Calculated properties

Pt$_{4}$TiCa$_{2}$Si$_{3}$ [P$\bar{4}$m2, no. 115]
functional: DFT-r2SCAN
permittivity at 633 nm (ε1): 1.9
permittivity at 633 nm (ε2): 17

MnCuS$_{2}$ [Pmma, no. 51]
functional: DFT-r2SCAN
interband ε2 (3 eV): 5.2
interband ε2 (5 eV): 5.7

silicon(IV) oxide [I4/mmm, no. 139]
functional: DFT-r2SCAN
electron density of states mass: 0.63 m_e
effective density of conduction states at 300 K: 1.2e+19 per cm³
distance to the next conduction band: 1.45 eV
hole mass: 3.2 m_e
hole density of states mass: 6.8 m_e
effective density of valence states at 300 K: 4.5e+20 per cm³

Ga$_{2}$Pd$_{2}$Ba [C2/c, no. 15]
functional: DFT-r2SCAN
elastic constant (C11): 83.3 GPa
elastic constant (C12): 57.3 GPa
elastic constant (C13): 45.6 GPa
elastic constant (C22): 97.1 GPa
elastic constant (C23): 59.4 GPa
elastic constant (C33): 105 GPa

ScCuAuZn [F-43m], 197Au Mössbauer spectrum
functional: DFT-r2SCAN
quadrupole splitting (Au): 0.00 mm/s

Zn$_{3}$MnZr$_{4}$ [P4/mmm, no. 123]
functional: DFT-r2SCAN
mean interband ε2 from 800 to 2500 nm: 34

ZnAgPtBa$_{2}$ [P2$_{1}$/m, no. 11]
functional: DFT-r2SCAN
electrons per atom (filled shells, Zn 3d): 10
band centre from the Fermi level (filled shells, Zn 3d): -7.40 eV

ordered Y$_{2}$Se$_{2.5}$S$_{0.5}$ [C2/m, no. 12]
functional: r2SCAN+rVV10
volume: 27.8 Å³/atom

SmOs2Si2 [I4/mmm]
functional: DFT-r2SCAN
reflectance (450 nm): 37 %
reflectance (550 nm): 38 %
reflectance (633 nm): 41 %
reflectance (650 nm): 42 %

NaEuGdH6 [P3]
functional: DFT-HSE06
theoretical least direct gap: 1.72 eV

LaRhCuGa2 [P4/nmm]
functional: DFT-r2SCAN
mean Bader basin volume (La): 21.6 Å³
mean Bader basin volume (Rh): 22.4 Å³
mean Bader basin volume (Cu): 16.4 Å³
mean Bader basin volume (Ga): 16.5 Å³

Pu$_{2}$CaB$_{10}$O$_{19}$ [C2, no. 5]
functional: DFT-r2SCAN
electron density of states mass: 15 m_e
effective density of conduction states at 300 K: 1.4e+21 per cm³
distance to the next conduction band of its spin: 0.00 eV
distance to the conduction bottom of the other spin: 1.64 eV
hole density of states mass: 18 m_e
effective density of valence states at 300 K: 1.9e+21 per cm³

ScB$_{3}$F$_{12}$ [P6$_{3}$/m, no. 176]
functional: DFT-r2SCAN
mean Bader charge (Sc): 2.36 e
mean Bader charge (B): 2.52 e
mean Bader charge (F): -0.83 e

InCoSc$_{2}$C [P4/mmm, no. 123]
functional: DFT-r2SCAN
largest spin moment within a sphere: 1.69 μB

ZnHf$_{2}$ [I4/mmm, no. 139]
functional: DFT-r2SCAN
volume: 19.5 Å³/atom

SrPdZnSi2 [I-4m2]
functional: DFT-r2SCAN
interband ε2 (3 eV): 17
interband ε2 (5 eV): 6.5

C$_{12}$H$_{8}$CuMo$_{3}$N$_{4}$O$_{11}$ [P$\bar{1}$, no. 2]
functional: DFT-HSE06
theoretical band gap: 3.75 eV

NpSrK$_{2}$Te$_{4}$ [P2/m, no. 10]
functional: r2SCAN+rVV10
magnetic moment: 0.00 μB/atom

PdEuGe [P2$_{1}$/c, no. 14]
functional: DFT-r2SCAN
elastic constant (C44): 26.3 GPa
elastic constant (C55): 32.6 GPa
elastic constant (C66): 20.8 GPa
elastic constant (C15): -10.5 GPa
elastic constant (C25): 8.2 GPa
elastic constant (C35): -5.6 GPa

Mo$_{3}$B$_{2}$ [P4/mbm, no. 127]
functional: DFT-r2SCAN
colour CIELAB (L*): 81
colour CIELAB (a*): 3
colour CIELAB (b*): 8
colour CIELAB (C*): 8

Bi$_{3}$Ca [Cmcm, no. 63]
functional: r2SCAN+rVV10
unscreened plasma energy of free electrons: 5.62 eV
least unscreened plasma energy over polarisations: 4.53 eV
lowest plasmon: 13.51 eV
plasmonic quality −ε1/ε2 at 633 nm: 0.99
sunlight absorbed by an opaque piece: 24 %
daylight through a 10 nm film: 27 %

BaK$_{2}$GeSe$_{4}$ [I$\bar{4}$2m, no. 121]
functional: r2SCAN+rVV10
mean Bader charge (K): 0.79 e
mean Bader charge (Ba): 1.45 e
mean Bader charge (Ge): 0.99 e
mean Bader charge (Se): -1.01 e

InBiNa$_{2}$O$_{4}$ [P2/m, no. 10]
functional: DFT-r2SCAN
electron density of states mass: 1.0 m_e
effective density of conduction states at 300 K: 2.6e+19 per cm³
distance to the next conduction band: 0.67 eV
hole mass: 2.3 m_e
hole density of states mass: 4.2 m_e
effective density of valence states at 300 K: 2.1e+20 per cm³

Al$_{4}$Zn$_{2}$Sr$_{3}$ [P$\bar{6}$m2, no. 187]
functional: DFT-r2SCAN
width of hyperbolic range: 0.00 eV
mean interband ε2 from 800 to 2500 nm: 24